monoclinic ZrO2 in P21/c, Al-N pair (Al_Zr–N_O), charge +3, spin 1/2, on the O site with 3 Zr at a mean 2.09 Å, about C1 symmetry, nucleus: Zr with 6 O at 2.01 to 2.28 Å and 1 N at 2.86 Å, 2.86 Å from the atom with the most spin by r2SCAN on HSE06 geometries (remark: the isotropic part is numerically unsure by about 3 MHz; the isotropic part lacks core polarization; in a test radical the isotropic part was over 25% off the all-electron value) → isotropic ⁹¹Zr HFCC 3.74 MHz